Computed values

When the reaction O-Hf(C5H5)(NMe2)2* + H2O + H2O → O-Hf(C5H5)(NMe2)(OH)* + HNMe2 + H2O (co-reactant's ligand exchange; following O-H* + HfCp(NMe2)3 → O-Hf(C5H5)(NMe2)2* + HNMe2; the grafted Hf is bonded to one O of the surface) on α-cristobalite SiO2(101) with 4.9 single Si-OH groups per nm² (1.63 nm² surface cell) is calculated with r2SCAN+rVV10, the interatomic distance of the newly created Hf-O bond in the reaction product is 1.91 angstrom.

We ran r2SCAN+rVV10 on the reaction Hf(NMe2)4 → Hf(NMe2)3* + NMe2* (dissociative adsorption) on bare rutile TiO2(110) (1.15 nm² surface cell) (remark: sensitive to the slab's thickness) and found that its interatomic distance of the newly created Hf-O bond in the reaction product is 2.15 angstrom and its interatomic distance of the newly created N-Ti bond in the reaction product is 1.88 angstrom.

When the reaction O-H* + HfCp2Cl2 → O-Hf(C5H5)Cl2* + CpH (HfCp2Cl2 = dichlorobis(cyclopentadienyl)hafnium) on amorphous Ta2O5 surface with an OH density of 4.7 nm⁻² (1.27 nm² supercell) is calculated with r2SCAN+rVV10 (remark: one patch of a glass that a learned potential made; the slab has a lower form), the interatomic distance across the newly formed Hf–O bond in the relaxed product is 1.90 angstrom.

When the reaction HfCpCl3 → Hf(C5H5)Cl2* + Cl* (HfCpCl3 = trichloro(cyclopentadienyl)hafnium) on amorphous HfO2 surface with an OH density of 6.7 nm⁻² (1.19 nm² supercell) is calculated with r2SCAN+rVV10 (remark: one patch of a glass that a learned potential made), the interatomic distance across the newly formed Hf–O bond in the relaxed product is 2.04 angstrom and the interatomic distance across the newly formed Cl–Hf bond in the relaxed product is 2.60 angstrom.

We ran r2SCAN+rVV10 on the reaction O-H* + Hf(NO3)4 → O-Hf(NO3)3* + HNO3 on β-Si3N4(0001) with mixed OH/NH termination (6.0 and 6.0 groups per nm², respectively) (1.50 nm² supercell) (remark: the slab has a lower form) and found that its interatomic distance across the newly formed Hf–O bond in the relaxed product is 1.90 angstrom.

When the reaction O-H* + HfI4 → O-HfI3* + HI on amorphous MoO3 with 4.1 OH/nm² (model of the native oxide on Mo) (1.46 nm² supercell) is calculated with r2SCAN+rVV10 (remark: a structure isn't fully relaxed; one patch of a glass that a learned potential made), the interatomic distance across the newly formed Hf–O bond in the relaxed product is 1.99 angstrom.

When the reaction O-Hf(NMe2)3* + H2O → O-Hf(NMe2)2(OH)* + HNMe2 (co-reactant's ligand exchange; following O-H* + Hf(NMe2)4 → O-Hf(NMe2)3* + HNMe2; the grafted Hf is bonded to two O and one OH of the surface) on hydroxylated monoclinic ZrO2(001), with 7.5 bridging OH per nm² (1.07 nm² cell) is calculated with r2SCAN+rVV10, the interatomic distance of the newly created Hf-O bond in the reaction product is 2.29 angstrom.